clean Cu(111) surface, reaction [C2H4S2]H* + HfCl4 → [C2H4S2]HfCl3* + HCl at a full inhibitor layer of 1,2-ethanedithiol (bound by ethanedithiol → C2H5S2* + ½ H2; 6.1 per nm²), 1.48 nm² surface unit cell, gas-phase pressure of 10 Pa | transition-state theory on rev-vdW-DF2//r2SCAN+rVV10 (remark: not checked against measurements; the separated products may be too high; with estimated vibrations) | E_A (Arrhenius) for volatile product desorption at 250 °C 0.31 eV | lg(k_des/s⁻¹) for gaseous product desorption, T = 250 °C 11.8
pristine TiN(100), reaction Rh(acac)3 → Rh(acac)2* + acac* (Rh(acac)3 = tris(acetylacetonato)rhodium), 1.78 nm² periodic slab model | rev-vdW-DF2//r2SCAN+rVV10 (remark: r2SCAN+rVV10 missed its lab check on barriers; a higher saddle may lie on the way; crowded by its periodic images; the adsorbed molecule has a nearly broken bond) | activation barrier from the adsorbed state 0.57 eV
a-HfO2:OH (6.7 per nm²) with Mo(cht)(CO)2* from the Mo(cht)(CO)3 → Mo(cht)(CO)2* + CO step, reaction Mo(cht)(CO)2* + H2 → Mo(cht)(CO)(H2)* + CO (with further changes of bonds), 1.19 nm² surface unit cell, gas-phase pressure of 10 Pa | transition-state theory on r2SCAN+rVV10 (remark: not checked against measurements; a higher saddle may lie on the way; a lower path may exist; one patch of a glass that a learned potential made; the precursor's own reaction is doubtful; the reference surface relaxed to a lower form; the surface rearranged as it relaxed; with estimated vibrations) | log10 of the first-order pre-exponential factor for reaction of the adsorbed species in s⁻¹ at 250 °C 11.4 | log10 k_fwd (k_fwd in s⁻¹, adsorbed reactant) at 250 °C -14.3
a-SiO2 with an OH site density of 4.1 sites/nm², reaction O-H* + Hf(NMe2)4 → O-Hf(NMe2)3* + HNMe2 (Hf(NMe2)4 = tetrakis(dimethylamido)hafnium) at a full inhibitor layer of octylphosphonic acid (bound by OctPO3H2 + OH* → PC8H18O3* + H2O; 4.1 per nm²), less one molecule per cell,, 1.45 nm² periodic slab model | rev-vdW-DF2//r2SCAN+rVV10 (remark: not checked against measurements; an unconfirmed saddle; one patch of a glass that a learned potential made; the reference layer relaxed to a lower form; the slab has a lower form) | apparent barrier (transition state vs. separated reactants) 0.75 eV | activation barrier from the adsorbed state 1.46 eV
clean W(110) surface, reaction MoCl5 → MoCl4* + Cl* at a full inhibitor layer of pinacolborane (bound by HBpin → BC6H12O2* + ½ H2; 2.7 per nm²), 1.48 nm² surface unit cell, gas-phase pressure of 10 Pa | transition-state theory on rev-vdW-DF2//r2SCAN+rVV10 (remark: not checked against measurements; each molecule is taken to wait as the bound ion; from a constrained structure, not a true saddle; its electronic state is in doubt; the adsorbed precursor is ionized, so this holds only at about one per cell; the inhibitors move aside, over an unknown barrier; the rate leaves out the wait in a deeper state, so may be far too fast; the top may be a constrained point on the way into the layer; with estimated vibrations) | lg(r_net / s⁻¹) per site, competing pathways excluded, T = 250 °C -0.5 | lg(r_net / s⁻¹) per site, competing pathways excluded, T = 400 °C 1.9 | lg(r_net / s⁻¹) per site, competing pathways excluded, T = 550 °C 1.5
clean Ru(0001) surface, reaction Ru(tmm)(CO)3 → C7H5O3Ru* + H* (by C-H scission; Ru(tmm)(CO)3 = tricarbonyl(trimethylenemethane)ruthenium) at a full inhibitor layer of 1,3-diisopropylimidazol-2-ylidene (bound by IiPr → C9H15N2* + ½ H2; 1.9 per nm²), less one molecule per cell,, 1.57 nm² periodic slab model | rev-vdW-DF2//r2SCAN+rVV10 (remark: not checked against measurements; other bonds change too) | apparent barrier (transition state vs. separated reactants) -3.22 eV | activation barrier from the adsorbed state 0.13 eV | shift of the transition-state energy by the inhibitor, inhibited less uninhibited surface, each at its best site -0.18 eV | reaction energy from the separated reactants to the adsorbed products -3.95 eV
amorphous Si3N4 with F and NH surface densities of 4.3 and 4.3 nm⁻², respectively, reaction Ru(EtCp)2 → Ru(EtCp)* + EtCp* (opening one of the surface's Si-N bonds; Ru(EtCp)2 = bis(ethylcyclopentadienyl)ruthenium), 1.16 nm² surface unit cell, gas-phase pressure of 10 Pa | transition-state theory on ωB97M-V//r2SCAN+rVV10 (remark: r2SCAN+rVV10 missed its lab check on sticking probabilities; crowded by its periodic images; its edge-sharing tetrahedra may be unusually reactive; one patch of a glass that a learned potential made; the product can fall back, so it assumes a further step that takes 1 s; the slab has a lower form; with estimated vibrations) | lg(r_net / s⁻¹) per site, competing pathways excluded, T = 150 °C -36.1 | lg(r_net / s⁻¹) per site, competing pathways excluded, T = 250 °C -31.8 | lg(r_net / s⁻¹) per site, competing pathways excluded, T = 350 °C -28.9 | lg(r_net / s⁻¹) per site, competing pathways excluded, T = 450 °C -26.8